Calculated properties

B3LYP-D4/C-PCM with 12 explicit outer waters predicts that [WO(H₂PO₄)(OH)₂(H₂O)₂] (solvent: water) (octahedral, doublet, ligand bound by 1 phosphoryl O, protonated at phosphoryl O ×2; ligand, in any protonation state: phosphate) (remark: a structure keeps a stray imaginary mode) has a mean length of the W–O bonds to the ligand's phosphoryl donors of 2.078 angstrom, an average tungsten–oxo bond length of 1.729 angstrom, a mean W–O(hydroxido) bond length of 1.966 angstrom, a W–water bond distance (avg.) of 2.211 angstrom, a number of solute–outer water hydrogen bonds with the solute as donor of 6 and a H-bond count with outer waters (solute as acceptor) of 5.